Calculated properties

Compound  Case  Theory  Remark  Energetically favoured charge state with E_F at the top of the Al0.25Ga0.75N valence band [e]  q (E_F at Al0.25Ga0.75N CBM) [e]
interstitial H near the SiO2/Al0.25Ga0.75N interfaces on both polar faces  4.8 Å into the Al0.25Ga0.75N from interface 2, the N face, (000-1), of Al0.25Ga0.75N against SiO2, bonded to 1 N at charge +1, bonded to 2 Al + 1 Ga at charge -1  r²SCAN  one site in one model; shallow levels aren't counted  1  -1